Computed values

aluminum nitride, N-site vacancy, charge +2, spin 1/2, about C3v symmetry, nucleus: Al with 4 N at 1.86 to 1.93 Å, 5.1 Å from the atom with the most spin, mean of 3 alike
functional: DD-PBE0 on HSE06 geometries
quadrupole coupling constant C_Q(²⁷Al): 6.64 MHz
atomic spin population (Voronoi partitioning): 0.002 electrons

α-alumina in R-3c, rhombohedral, complex of an Al-site vacancy and a substitutional F impurity at the O site, charge -1, spin 1/2, about C1 symmetry, nucleus: Al with 6 O at 1.83 to 1.99 Å, 1.93 Å from the atom with the most spin
functional: HSE
quadrupole coupling constant C_Q(²⁷Al): 3.12 MHz
nuclear quadrupole coupling asymmetry η: 0.50
atomic spin population (Voronoi partitioning): -0.006 electrons
N_s↑ − N_s↓ in the atom's PAW sphere: -0.003 electrons
p contribution to the site's PAW-sphere spin magnetisation: -0.004 electrons
d-projected spin magnetization within the atom's PAW sphere: -0.001 electrons

tetragonal strontium titanate, substitutional Al impurity at the Ti site, charge +1, spin 1, about C1 symmetry, nucleus: Al with 6 O at 1.87 to 1.94 Å, part of the defect, 1.94 Å from the atom with the most spin
functional: HSE
remark: some of the distortion may be the host's own
quadrupole coupling constant C_Q(²⁷Al): -2.93 MHz
nuclear quadrupole coupling asymmetry η: 0.09
atomic spin population (Voronoi partitioning): -0.018 electrons
N_s↑ − N_s↓ in the atom's PAW sphere: -0.004 electrons
p contribution to the site's PAW-sphere spin magnetisation: -0.008 electrons
d-projected spin magnetization within the atom's PAW sphere: -0.006 electrons

monoclinic hafnium oxide, complex of F in an interstitial position and a substitutional Al impurity at the Hf site, charge -1, spin 1/2, about C1 symmetry, nucleus: Al with 5 O at 1.83 to 2.13 Å, part of the defect, 3.58 Å from the atom with the most spin
functional: PBEsol on HSE06 geometries
remark: this charge is never the stable one
quadrupole coupling constant C_Q(²⁷Al): 6.88 MHz
atomic spin population (Voronoi partitioning): 0.000 electrons

hafnon (hafnium silicate), substitutional Al impurity at the Si site, charge +1, spin 1, about C2 symmetry, nucleus: Al with 4 O at 1.68 to 1.79 Å, part of the defect, 1.79 Å from the atom with the most spin
functional: HSE
remark: a lower, rearranged state exists
quadrupole coupling constant C_Q(²⁷Al): -19.6 MHz
nuclear quadrupole coupling asymmetry η: 0.30
atomic spin population (Voronoi partitioning): -0.006 electrons
N_s↑ − N_s↓ in the atom's PAW sphere: -0.005 electrons
p contribution to the site's PAW-sphere spin magnetisation: -0.011 electrons
d-projected spin magnetization within the atom's PAW sphere: 0.003 electrons

IGZO in P2/m, monoclinic, complex of a Zn-on-Ga antisite and a substitutional Al impurity at the Ga site, Ga and Zn ordered in rows, charge 0, spin 1/2, about Cs symmetry, nucleus: Al with 5 O at 1.81 to 1.93 Å, part of the defect, 1.84 Å from the atom with the most spin
functional: r²SCAN on HSE06 geometries
quadrupole coupling constant C_Q(²⁷Al): 4.10 MHz
atomic spin population (Voronoi partitioning): -0.010 electrons